Simulation summary

We ran ωB97X-D3(BJ) on gaseous TaOF3⁻ (doublet, anion of: trifluorooxotantalum) and found that its lowest Hirshfeld atomic spin density among the F atoms is 0.03 and its highest Hirshfeld atomic spin density on any F atom is 0.04. We ran ωB97X-D3(BJ) on gaseous SiMeF3⁻ (doublet, anion of: trifluoro(methyl)silane) (remark: the ion is at best metastable) and found that its lowest Hirshfeld atomic spin density among the F atoms is 0.03 and its highest Hirshfeld atomic spin density on any F atom is 0.10. When gaseous Nb(vinyl)F4⁻ (doublet, anion of: tetrafluoro(vinyl)niobium) is calculated with ωB97X-D3(BJ), the lowest Hirshfeld atomic spin density among the F atoms is 0.00 and the highest Hirshfeld atomic spin density on any F atom is 0.06. When gaseous NHF2⁻ (doublet, in loosely held pieces, anion of: difluoroamine) is calculated with ωB97X-D3(BJ), the lowest Hirshfeld atomic spin density among the F atoms is 0.00 and the highest Hirshfeld atomic spin density on any F atom is 0.11. We ran ωB97X-D3(BJ) on gaseous Mo(SiH3)F5⁻ (doublet, anion of: pentafluoro(silyl)molybdenum) and found that its lowest Hirshfeld atomic spin density among the F atoms is -0.01 and its highest Hirshfeld atomic spin density on any F atom is 0.07. When gaseous MoH2F3 (name: trifluorodihydridomolybdenum) is calculated with ωB97X-D3(BJ), the lowest Hirshfeld atomic spin density among the F atoms is 0.02 and the highest Hirshfeld atomic spin density on any F atom is 0.08. When gaseous MoHF4 (name: tetrafluorohydridomolybdenum) is calculated with ωB97X-D3(BJ), the lowest Hirshfeld atomic spin density among the F atoms is 0.00 and the highest Hirshfeld atomic spin density on any F atom is 0.10. When gaseous WHF3⁺ (doublet, cation of: trifluorohydridotungsten) is calculated with ωB97X-D3(BJ), the lowest Hirshfeld atomic spin density among the F atoms is 0.02 and the highest Hirshfeld atomic spin density on any F atom is 0.10. When gaseous MoHF5⁻ (doublet, anion of: pentafluorohydridomolybdenum) is calculated with ωB97X-D3(BJ), the lowest Hirshfeld atomic spin density among the F atoms is -0.01 and the highest Hirshfeld atomic spin density on any F atom is 0.07. When gaseous SbOF3⁻ (doublet, anion of: trifluorooxoantimony) is calculated with ωB97X-D3(BJ), the lowest Hirshfeld atomic spin density among the F atoms is 0.02 and the highest Hirshfeld atomic spin density on any F atom is 0.13. We ran ωB97X-D3(BJ) on gaseous CF3COOH⁻ (doublet, anion of: trifluoroacetic acid) (remark: the ion is at best metastable) and found that its lowest Hirshfeld atomic spin density among the F atoms is 0.01, its highest Hirshfeld atomic spin density on any F atom is 0.04, its lowest Hirshfeld atomic spin density among the C atoms is 0.11, its highest Hirshfeld atomic spin density on any C atom is 0.47, its Hirshfeld spin population on the OH group is 0.09 and its spin population from Hirshfeld analysis on the oxygen atom carrying no hydrogen is 0.27. When gaseous CoHF2⁺ (quartet, rearranged, cation of: difluorohydridocobalt) is calculated with ωB97X-D3(BJ), the lowest Hirshfeld atomic spin density among the F atoms is 0.02 and the highest Hirshfeld atomic spin density on any F atom is 0.21. We ran ωB97X-D3(BJ) on gaseous [(ZnF2)2]⁻ (doublet, rearranged, anion of: zinc difluoride dimer) and found that its lowest Hirshfeld atomic spin density among the F atoms is 0.00 and its highest Hirshfeld atomic spin density on any F atom is 0.03. We ran ωB97X-D3(BJ) on gaseous Ta(vinyl)F4⁻ (doublet, anion of: tetrafluoro(vinyl)tantalum) and found that its lowest Hirshfeld atomic spin density among the F atoms is 0.00 and its highest Hirshfeld atomic spin density on any F atom is 0.05. We ran ωB97X-D3(BJ) on gaseous IrMeF3⁻ (triplet, anion of: trifluoro(methyl)iridium) and found that its lowest Hirshfeld atomic spin density among the F atoms is 0.06 and its highest Hirshfeld atomic spin density on any F atom is 0.15.